Computed values

Compound	Space group	Case	Method	Remark	Substitution energy E_sub [eV]
L12 AuCu3	Pm-3m	Zn substituting for Cu, 1 in 24	HSE06	doubtful	-0.32
platinum (Pt)	Fm-3m	bismuth at a substitutional site, 1/27 substitution	PBEsol	doubtful	0.36
CaO4Sn2	Imma	gallium substitutional on tin (6-fold site), 1/8 substitution	SevenNet-0 (machine-learned potential)	-	-0.45
AgSe3I	Pmna	S substituting for Se (3-fold site), 1 in 24	r²SCAN	-	0.09
rutile germanium dioxide	-	selenium substitutional on oxygen, 1/32 substitution	PBEsol	-	6.47
Al2Ga3P3Sb2	R3m	silicon substitutional on antimony (next to 4 Ga), 1/8 substitution	HSE06	doubtful: it includes the strain energy of another functional's geometry	0.57
Cr2PdTe4	I4_1/amd	manganese substitutional on chromium, 1/8 substitution	PET-OMat-S (machine-learned potential)	-	-0.24
orthorhombic zinc germanium nitride	Pna2_1	boron substitutional on germanium, 1/8 substitution	PET-OMat-S (machine-learned potential)	-	0.16
GeLaNPd	P4/nmm	carbon substitutional on nitrogen, 1/8 substitution	HSE06	doubtful: it includes the strain energy of another functional's geometry	2.01
RhPd3Te6	R3	Fe substituting for Pd (site 2 of 3), 1 in 12	PBEsol	doubtful	0.82
Ca5P2Sb	Fmmm	carbon substitutional on phosphorus, 1/8 substitution	PET-MAD-S 1.6 (machine-learned potential)	-	4.34
zinc-blende indium arsenide	F-43m	boron substitutional on indium, 1/16 substitution	r2SCAN+D3(BJ)	-	1.89
As2SSe2	P-1	Si substituting for As (next to 3 Se), 1 in 12	rVV10	-	0.08
Ru2Si	Pnma	Mn substituting for Ru (site 2 of 2), 1 in 16	PBEsol	doubtful: the reference from which the result counts may be unsound	0.16
GeIr2LaSn	Cmme	cobalt substitutional on iridium (5-fold site), 1/12 substitution	MACE-MPA-0 (machine-learned potential)	-	0.56
AlAs3Ga7N5	P3m1	lead substitutional on gallium (next to 1 N), 1/14 substitution	PET-OMAD-S (machine-learned potential)	-	3.12
NbPd3Zn2	P4/mmm	molybdenum substitutional on niobium, 1/4 substitution	PBEsol	-	0.71
CuF5Hg	C2/m	aluminum substitutional on mercury, 1/4 substitution	vdW-DF2	doubtful: it includes the strain energy of another functional's geometry	-9.10
strontium orthostannate (Sr2SnO4)	Cmce	tantalum substitutional on strontium, 1/8 substitution	rMS-RPBEl	doubtful: it includes the strain energy of another functional's geometry	2.34
calcium orthostannate (Ca2SnO4)	Pbam	gold substitutional on tin, 1/4 substitution	HSE06	-	6.16
Nb3O10Sr4	I4/mmm	yttrium substitutional on strontium (9-fold site), 1/8 substitution	PBEsol	-	0.84
C2GeNb4Sb	P-6m2	gallium substitutional on germanium, 1/4 substitution	PET-OMat-S (machine-learned potential)	-	0.11
Ta3Si	P1	Ti substituting for Ta (4-fold site), 1 in 24	PBEsol	doubtful: it relaxed to a cell whose proportions differ from the given one's by over 8%	-0.31
magnesium germanium phosphide (MgGeP2)	I-42d	silicon substitutional on magnesium, 1/8 substitution	HSE06	doubtful: it includes the strain energy of another functional's geometry	2.72